Calculated properties

When BiMnNi6 (Fm-3m) (periodic 1/1 multilayer) is calculated with PET-OMat-S (machine-learned potential), the V/N is 13 Å3/atom. We ran PBEsol on Na2Sr2ZnHgBi2 (P-4m2) (3 + 3 superlattice) and found that its V/N is 29 Å3/atom. We ran PBEsol on AgCd2Li2 (P4/n) (periodic 2/2 multilayer) and found that its V/N is 17 Å3/atom. When AlMgB4 (P6/mmm) (periodic 1/1 multilayer) is calculated with HSE06, the V/N is 9 Å3/atom. When Mg4ZnHgAs4 (P3m1) (1 + 1 superlattice) is calculated with PET-OMat-S (machine-learned potential), the V/N is 21 Å3/atom. When Si4N4SO (Cm) is calculated with PBEsol, the V/N is 13 Å3/atom. We ran r2SCAN on LaAg2AlPb (P4/mmm) (2 + 2 superlattice) and found that its V/N is 24 Å3/atom. We ran PBEsol on Pt2Rb3CsSb4 (Amm2) and found that its V/N is 35 Å3/atom.